PBE+U predicts that CsCaMnF6 (Imma) has a heat of formation of -3.38 eV atom⁻¹.
MACE-MPA-0 (machine-learned potential) predicts that CuZnO2 (P-6m2) has a heat of formation of -1.01 eV atom⁻¹.
r2SCAN+D3(BJ) predicts that orthorhombic CdSn2ZnO4 (Imm2, no. 44) has a heat of formation of -1.23 eV atom⁻¹.
r²SCAN gives Y4As2Se3 (P-6m2) a heat of formation of -1.69 eV atom⁻¹.
r2SCAN+D3(BJ) predicts that trigonal Li4Ga4SSe7 (P3m1, no. 156) has a heat of formation of -0.63 eV atom⁻¹.
GGA-PBEsol gives Hf5Ti3N8 (C2/m) a heat of formation of -1.95 eV atom⁻¹.
DFT-LDA gives rhombohedral AlGa3O6 (R3, no. 146) (remark: doubtful: it includes the strain energy of another functional's geometry) a heat of formation of -2.55 eV atom⁻¹.
SCAN predicts that hexagonal Ca3S2Se (P-6m2, no. 187) has a heat of formation of -2.33 eV atom⁻¹.
GGA-PBEsol predicts that MgRh6P4 (P-6m2) has a heat of formation of -0.81 eV atom⁻¹.
GGA-PBE predicts that monoclinic Mg3CdO4 (C2/m, no. 12) has a heat of formation of -2.24 eV atom⁻¹.
DFT-LDA predicts that 2H-WSSe (remark: doubtful: it includes the strain energy of another functional's geometry) has a heat of formation of -0.80 eV atom⁻¹.
SevenNet-0 (machine-learned potential) predicts that tetragonal AuNiCu4Ga4 (P4mm, no. 99) has a heat of formation of -0.06 eV atom⁻¹.
GGA-PBEsol predicts that monoclinic Ga4Al3N4P3 (Cm, no. 8) has a heat of formation of -0.60 eV atom⁻¹.
GGA-PBEsol predicts that ScTaO4 (C2/c) has a heat of formation of -3.24 eV atom⁻¹.
PBE+D3(BJ) predicts that CuAlO2 (P4/mmm) has a heat of formation of -1.33 eV atom⁻¹.
GGA-PBEsol predicts that SnSi9 (R3m) has a heat of formation of 0.07 eV atom⁻¹.
r²SCAN gives monoclinic BaSrSb4O12 (P2/m, no. 10) (remark: doubtful: it includes the strain energy of another functional's geometry) a heat of formation of -2.13 eV atom⁻¹.
LAK predicts that rhombohedral La5ScO9 (R3, no. 146) (remark: doubtful: it includes the strain energy of another functional's geometry) has a heat of formation of -3.77 eV atom⁻¹.
SCAN predicts that Pb2AsVO6 (Amm2) (remark: doubtful: it includes the strain energy of another functional's geometry) has a heat of formation of -1.77 eV atom⁻¹.
SevenNet-l3i5 (machine-learned potential) predicts that rhombohedral RbZn2BO3F2 (R32, no. 155) has a heat of formation of -2.20 eV atom⁻¹.
GGA-PBEsol gives orthorhombic Cs2ZrPAs (Immm, no. 71) (remark: doubtful: it relaxed to a cell whose proportions differ from the given one's by over 8%) a heat of formation of -0.26 eV atom⁻¹.
rSCAN gives Heusler Cu2CoSn (remark: not the ground state; doubtful: it includes the strain energy of another functional's geometry) a heat of formation of 0.27 eV atom⁻¹.
GGA-PBE predicts that rhombohedral NaNbS3 (R3c, no. 161) has a heat of formation of -0.91 eV atom⁻¹.
DFT-LDA predicts that MnCuInAl (P4mm) (remark: doubtful: it includes the strain energy of another functional's geometry) has a heat of formation of 0.05 eV atom⁻¹.